Simulation summary

crystal	symmetry	system	functional	remark	principal ¹³C hyperfine value (smallest in size) [MHz]	principal ¹³C hyperfine value (middle in size) [MHz]	principal ¹³C hyperfine value (largest in size) [MHz]	core-polarization part of the isotropic ¹³C hyperfine coupling [MHz]
4H-SiC	P63mc	oxygen at the carbon position (O_{C}), 4H polytype, charge +1, spin 1/2, on the hexagonal site of C, about Cs symmetry, nucleus: C with 4 Si at 1.85 to 1.88 Å, 1.85 Å from the atom with the most spin	HSE06	-	-0.99	-1.16	9.03	-1.81
C	Fd-3m	vacancy of C next to a vacancy of C, charge +1, spin 1/2, about Cs symmetry, nucleus: C with 4 C at 1.54 to 1.57 Å, 2.44 Å from the atom with the most spin, mean of 2 alike	HSE06	may be spin-contaminated	17.7	17.8	26.5	-2.63